r²SCAN gives Cs₂U₃O₈(TeO₃)₂ (P1̄) an elastic constant (C45) of 3.9 GPa, an elastic constant (C46) of 2.6 GPa and an elastic constant (C56) of 9.1 GPa.

r²SCAN gives Ni₃RuSi₂ (Pmc2₁) an elastic constant (C44) of 63.1 GPa, an elastic constant (C55) of 141 GPa and an elastic constant (C66) of 82.4 GPa.

r²SCAN predicts that Ni2ZrAl (Fm-3m) has an elastic constant (C11) of 229 GPa, an elastic constant (C12) of 131 GPa and an elastic constant (C44) of 29.1 GPa.

r²SCAN gives Ba3MgRuIrO9 (P-3m1) an elastic constant (C11) of 208 GPa, an elastic constant (C12) of 75.3 GPa, an elastic constant (C13) of 66.4 GPa, an elastic constant (C33) of 216 GPa, an elastic constant (C44) of 46.1 GPa and an elastic constant (C14) of 1.8 GPa.

r2SCAN+rVV10 gives C13H23N3O3 (P1) an elastic constant (C44) of 8.3 GPa, an elastic constant (C55) of 4.0 GPa, an elastic constant (C66) of 5.9 GPa, an elastic constant (C14) of -2.7 GPa, an elastic constant (C15) of -1.3 GPa and an elastic constant (C16) of 0.5 GPa.

r2SCAN+rVV10 predicts that Cs2Ge2S5 (C2/c) has an elastic constant (C46) of 0.9 GPa.

r²SCAN predicts that Sc₄CoIr₂ (R3̄m) has an elastic constant (C11) of 178 GPa, an elastic constant (C12) of 82.8 GPa, an elastic constant (C13) of 91.6 GPa, an elastic constant (C33) of 164 GPa, an elastic constant (C44) of 58.5 GPa and an elastic constant (C14) of 15.9 GPa.

r²SCAN predicts that Y₄Ga₂O (P2₁/m) has an elastic constant (C44) of 43.7 GPa, an elastic constant (C55) of 41.4 GPa, an elastic constant (C66) of 24.5 GPa, an elastic constant (C15) of -28.8 GPa, an elastic constant (C25) of -0.8 GPa and an elastic constant (C35) of 23.3 GPa.

r²SCAN gives BaYAgO₃ (P2₁/m) an elastic constant (C44) of 11.8 GPa, an elastic constant (C55) of 11.9 GPa, an elastic constant (C66) of 28.5 GPa, an elastic constant (C15) of 7.8 GPa, an elastic constant (C25) of 1.0 GPa and an elastic constant (C35) of -2.6 GPa.

r²SCAN gives RuIr5Ga6 (Immm) an elastic constant (C44) of 87.2 GPa, an elastic constant (C55) of 112 GPa and an elastic constant (C66) of 87.2 GPa.

r2SCAN+U predicts that LiCoF₄ (P2₁/c) has an elastic constant (C44) of 58.2 GPa, an elastic constant (C55) of 37.2 GPa, an elastic constant (C66) of 47.7 GPa, an elastic constant (C15) of 6.6 GPa, an elastic constant (C25) of -16.9 GPa and an elastic constant (C35) of -6.0 GPa.

r²SCAN gives Ca3Zn8Al3 (Immm) an elastic constant (C44) of 40.0 GPa, an elastic constant (C55) of 40.6 GPa and an elastic constant (C66) of 52.8 GPa.

r2SCAN+U predicts that YCrSeO6 (P-31c) has an elastic constant (C11) of 326 GPa, an elastic constant (C12) of 141 GPa, an elastic constant (C13) of 106 GPa, an elastic constant (C33) of 221 GPa, an elastic constant (C44) of 88.0 GPa and an elastic constant (C15) of 28.8 GPa.

r²SCAN predicts that Tb₃Si₂S₈I (C2/c) has an elastic constant (C46) of -1.1 GPa.

r²SCAN predicts that Ir₂Cu₃Zn₃ (Pmmm) has an elastic constant (C11) of 316 GPa, an elastic constant (C12) of 72.9 GPa, an elastic constant (C13) of 184 GPa, an elastic constant (C22) of 306 GPa, an elastic constant (C23) of 176 GPa and an elastic constant (C33) of 221 GPa.

r2SCAN+rVV10 gives Ti(N3)Cl3 (P-1) an elastic constant (C44) of 5.2 GPa, an elastic constant (C55) of 11.7 GPa, an elastic constant (C66) of 7.4 GPa, an elastic constant (C14) of -0.6 GPa, an elastic constant (C15) of 4.3 GPa and an elastic constant (C16) of 3.8 GPa.

r2SCAN+rVV10 gives C₁₂H₈Br₂CoN₄ (P1̄) an elastic constant (C24) of 1.2 GPa, an elastic constant (C25) of -1.2 GPa, an elastic constant (C26) of -0.5 GPa, an elastic constant (C34) of 1.7 GPa, an elastic constant (C35) of -6.2 GPa and an elastic constant (C36) of -0.1 GPa.

r2SCAN+U predicts that MnIn₂F₈ (C2/m) has an elastic constant (C11) of 200 GPa, an elastic constant (C12) of 63.4 GPa, an elastic constant (C13) of 86.6 GPa, an elastic constant (C22) of 176 GPa, an elastic constant (C23) of 40.9 GPa and an elastic constant (C33) of 83.7 GPa.

r2SCAN+rVV10 gives C5H5ClCuN3O2 (P21/c) an elastic constant (C11) of 24.2 GPa, an elastic constant (C12) of 12.4 GPa, an elastic constant (C13) of 14.1 GPa, an elastic constant (C22) of 32.4 GPa, an elastic constant (C23) of 21.3 GPa and an elastic constant (C33) of 40.2 GPa.

r2SCAN+rVV10 gives BaSrMgAsP (Cmc2₁) an elastic constant (C44) of 23.9 GPa, an elastic constant (C55) of 35.5 GPa and an elastic constant (C66) of 37.8 GPa.

r²SCAN predicts that YAgAu₂ (Fm3̄m) has an elastic constant (C11) of 109 GPa, an elastic constant (C12) of 98.2 GPa and an elastic constant (C44) of 30.5 GPa.

r²SCAN gives SmIr₄B₄ (P4₂/n) an elastic constant (C11) of 328 GPa, an elastic constant (C12) of 198 GPa, an elastic constant (C13) of 195 GPa, an elastic constant (C33) of 421 GPa, an elastic constant (C44) of 86.6 GPa and an elastic constant (C66) of 90.8 GPa.

r²SCAN predicts that CsBe2(HPO4)(PO4) (P-1) has an elastic constant (C45) of 2.1 GPa, an elastic constant (C46) of 3.2 GPa and an elastic constant (C56) of -1.7 GPa.

r2SCAN+rVV10 gives C₇H₇CuINO (P2₁2₁2₁) an elastic constant (C44) of 12.3 GPa, an elastic constant (C55) of 3.5 GPa and an elastic constant (C66) of 3.8 GPa.

r2SCAN+U gives MnIn₂TeO₈ (Cmmm) an elastic constant (C44) of 57.2 GPa, an elastic constant (C55) of 126 GPa and an elastic constant (C66) of 28.0 GPa.

r2SCAN+U predicts that ZnFe2F6 (P42/mnm) has an elastic constant (C11) of 131 GPa, an elastic constant (C12) of 102 GPa, an elastic constant (C13) of 94.9 GPa, an elastic constant (C33) of 185 GPa, an elastic constant (C44) of 34.8 GPa and an elastic constant (C66) of 83.6 GPa.

r²SCAN gives Ca₂Rh₃ZnGa₄ (P4̄m2) an elastic constant (C11) of 116 GPa, an elastic constant (C12) of 76.6 GPa, an elastic constant (C13) of 102 GPa, an elastic constant (C33) of 133 GPa, an elastic constant (C44) of 32.1 GPa and an elastic constant (C66) of 24.8 GPa.

r²SCAN predicts that HfMnFe (Imma) has an elastic constant (C11) of 206 GPa, an elastic constant (C12) of 44.6 GPa, an elastic constant (C13) of 84.9 GPa, an elastic constant (C22) of 282 GPa, an elastic constant (C23) of 92.2 GPa and an elastic constant (C33) of 243 GPa.

r²SCAN predicts that MgGa₈Al₂ (P1̄) has an elastic constant (C24) of 0.4 GPa, an elastic constant (C25) of 1.4 GPa, an elastic constant (C26) of -0.2 GPa, an elastic constant (C34) of 3.2 GPa, an elastic constant (C35) of -1.2 GPa and an elastic constant (C36) of -1.0 GPa.

r²SCAN predicts that HfZrZn₂Al (Amm2) has an elastic constant (C11) of 168 GPa, an elastic constant (C12) of 90.6 GPa, an elastic constant (C13) of 76.3 GPa, an elastic constant (C22) of 211 GPa, an elastic constant (C23) of 65.5 GPa and an elastic constant (C33) of 218 GPa.

r²SCAN gives LaYNiRh (Amm2) an elastic constant (C44) of 25.4 GPa, an elastic constant (C55) of 39.7 GPa and an elastic constant (C66) of 23.8 GPa.

r²SCAN predicts that Y₈NSe₃S₃ (R3̄m) has an elastic constant (C11) of 155 GPa, an elastic constant (C12) of 42.4 GPa, an elastic constant (C13) of 56.1 GPa, an elastic constant (C33) of 136 GPa, an elastic constant (C44) of 66.1 GPa and an elastic constant (C14) of -21.6 GPa.